DFT results

crystal & space group & system & functional & result \\
\hline
RuOs & P-3m1, #164 & periodic 2/2 multilayer & DFT-PBEsol & mean density of states in a window of roughly ±0.4 eV centred on E$_{F}$ 0.708 states/eV per atom; directionally averaged bare plasma frequency 8.481 eV; in-plane Drude plasma frequency 8.192 eV; Drude ħω_p (c-axis component) 9.031 eV; ρ$_{0λ}$ averaged over transport directions 5.087 10⁻¹⁶ Ω m²; in-plane ρλ product 5.594 10⁻¹⁶ Ω m² \\
ZrSnS$_{2}$SeTe & P3m1, #156 & periodic 1/1 multilayer & rSCAN & mean density of states in a window of roughly ±0.4 eV centred on E$_{F}$ 0.123 states/eV per atom \\
α-Zr & P6$_{3}$/mmc, #194 & - & DFT-PBE & mean density of states in a window of roughly ±0.4 eV centred on E$_{F}$ 1.121 states/eV per atom \\
Ti2SiGe & Pmmm & - & DFT-PBE & mean density of states in a window of roughly ±0.4 eV centred on E$_{F}$ 0.662 states/eV per atom \\
TiNbCuRuAl4 & Pmm2 & 1 + 1 superlattice & DFT-PBEsol & mean density of states in a window of roughly ±0.4 eV centred on E$_{F}$ 0.587 states/eV per atom \\
TcNi & P4/mmm & 3 + 3 superlattice & DFT-PBEsol & mean density of states in a window of roughly ±0.4 eV centred on E$_{F}$ 1.306 states/eV per atom \\
MoVS$_{2}$Te$_{2}$ & P3m1, #156 & - & PBE+D3(BJ) & mean density of states in a window of roughly ±0.4 eV centred on E$_{F}$ 0.355 states/eV per atom; degree of spin polarisation around E$_{F}$ -28.54 %; max. atomic spin moment m$_{s}$ 0.642 μB \\
ZrWN2 & P-6m2 & - & DFT-PBEsol & mean density of states in a window of roughly ±0.4 eV centred on E$_{F}$ 0.192 states/eV per atom \\